When N on O's site near the interface of amorphous SiO2 on amorphous InGaZnO4 (3.0 Å into the amorphous InGaZnO4 from interface 1) is calculated with HISS (remark: one site in one model; shallow levels aren't counted; includes a wider rearrangement of the stack; a more oxidized form may be more stable), the thermodynamically stable charge state with E$_{F}$ at the valence band maximum of amorphous InGaZnO$_{4}$ is 5 e and the stable defect charge for the Fermi level at the bottom of the conduction band of amorphous InGaZnO$_{4}$ is -1 e. We ran HSE06 on r²SCAN geometries on a Zn atom (bonded to 4 O at 1.88 to 2.04 Å) in amorphous mixed oxide of indium, gallium and zinc in the atomic proportions 1:3:2 (defect-free, quenched sample 8) (remark: such values missed their lab check; a learned potential made the glass) and found that its C_Q (e²qQ/h) of ⁶⁷Zn is -25.7 MHz. When the reaction Al* + 3 F* + 2 pyridine(g) → Al vacancy + AlF3(py)2(g) (py = pyridine) at a top Al atom (originally bonded to 6 F) on sixfold-coordinated site on the α-AlF$_{3}$ (01-12) surface (1.92 nm² cell) is calculated with r²SCAN+rVV10 (remark: not checked against measurements), the ΔE$_{rxn}$ per atom removed (overall reaction) is 2.86 eV. We ran LAK on r²SCAN geometries on an O atom (bonded to 4 In; 3.67 Å from the defect) at interstitial H (charge -1; as a hydroxyl; nearest metals Ga at 2.3 Å, Zn at 2.6 Å, In at 2.7 Å, Ga at 2.7 Å and Ga at 3.0 Å) in amorphous mixed oxide of indium, gallium and zinc in the atomic proportions 3:2:1 (remark: such values missed their lab check; a learned potential made the glass; it may ionize in a larger cell; metals trap two of the electrons, and in HSE06 such forms are almost never as stable as charge +1) and found that its ¹⁷O NMR quadrupolar coupling parameter C_Q is 3.04 MHz.